crystal  space group  method  n-type doping limit below the conduction-band bottom [eV]  p-type doping limit above the valence-band top [eV]
Ca5ZnO6  C2/m  the study of doping limits (r²SCAN, against HSE06's band edges)  1.58  0.64